r²SCAN gives Pd6CuGa (P4/mmm) an energy of formation of -0.2 eV per atom.